Calculated properties

PdSrSi(0 0 1) in #198, thickness t = 9.7 Å / PBEsol / surface formation energy 1.19 J/m^2
β-CuCNS in #160, hafnium-on-copper substitution (HfCu), 1 out of 8 / PBEsol / total spin moment per cell 3.001 μB
VInO4-I, lead-on-indium substitution (Pb_{In}) (site 1 of 2), 1 out of 4 / PBEsol / total spin moment per cell 0.996 μB / maximum site-projected spin moment 0.261 μB
Ba2CaTeO6 in Fm-3m, (110) surface, 11.8 Å film / MS0 / E_vac − E_CBM 2.50 eV
Al2In3N5 in #166, neutral vacancy on the indium sublattice (VIn) (site 2 of 2), 40-site supercell / r2SCAN / total spin moment per cell 3 μB / maximum site-projected spin moment 0.200 μB
In5CuPd6 in #12, neutral vacancy on the indium sublattice (VIn) (site 1 of 3), relative to the pure elements, supercell of 24 atoms / PBEsol (remark: doubtful) / E_form 1.86 eV
Ir2VTiSc in #119 / r2SCAN / average DOS within approximately ±0.4 eV of the Fermi level 0.747 states/eV per atom / isotropic shear modulus μ (Hill approximation) 44.10 GPa / E_VRH 122.1 GPa / Hill-averaged Poisson ratio 0.385 / polycrystalline longitudinal sound velocity 4.883 km s⁻¹ / isotropic aggregate V_S 2.113 km s⁻¹
In2O3(11-20) in #148, thickness t = 8.3 Å / r2SCAN / E_vac − E_VBM 6.87 eV; vs experimental value: In2O3 (Ia-3): ionisation energy 8.15 eV
TiLu2O5 in #15, neutral vacancy on the oxygen sublattice (VO) (site 2 of 3), relative to the pure elements, supercell of 32 atoms / PBEsol / E_form 6.22 eV
In5AgLa6(1 0 0) in #65, thickness t = 8.2 Å / vdW-DF / workfunction 2.79 eV
Ga2In2Mg7(1 0 0) in #12, thickness t = 10.3 Å / HSE06 / workfunction 3.68 eV
BiSnCa2O6 in #146, neutral bismuth on the calcium site (BiCa) (site 1 of 2), 30-site supercell / r2SCAN / average outward displacement of the defect's nearest neighbors -0.005 Å / displacement d_max of the most displaced host atom 0.189 Å